DFT results

r²SCAN predicts that AgC<sub>18</sub>Si<sub>17</sub>Ta<sub>36</sub> (space group P-6m2) has a net magnetic moment μ of 0.00 μB per atom. r²SCAN gives GdO<sub>16</sub>Sn<sub>11</sub>Sr<sub>4</sub> (space group P1) a net magnetic moment μ of 0.00 μB per atom. r²SCAN predicts that CTaZr (space group C2/m) has a net magnetic moment μ of 0.00 μB per atom. r²SCAN predicts that Ca<sub>2</sub>HfMgO<sub>8</sub>Sc<sub>2</sub> (space group P2<sub>1</sub>/c) has a net magnetic moment μ of 0.00 μB per atom. HSE06+D3 predicts that FH<sub>4</sub>In<sub>3</sub>O<sub>6</sub> (space group P2<sub>1</sub>) has a net magnetic moment μ of 0.00 μB per atom. r²SCAN predicts that NaO<sub>32</sub>W<sub>12</sub>Y<sub>5</sub> (space group Pm) has a net magnetic moment μ of 0.00 μB per atom. r²SCAN gives O<sub>43</sub>V<sub>28</sub> (space group P2) a net magnetic moment μ of 0.00 μB per atom. r2SCAN+rVV10 gives BaIn<sub>2</sub>Te<sub>4</sub> (space group I-4) a net magnetic moment μ of 0.00 μB per atom.